Q: What does r2SCAN give for the (11-20) surface of InGaP2 (P3m1) (4.0 Å film)?
A: The theoretical band gap is 2.16 eV.
Experimentally, bulk Ga0.5In0.5P (alloy, F-43m) has a band gap of 1.9 eV (298 K, direct, disordered, lattice-matched to GaAs, spectroscopic ellipsometry).

Q: What does HSE03 give for the (110) surface of Pb2TeS (P4/mmm) (6.3 Å film)?
A: The theoretical band gap is 1.15 eV.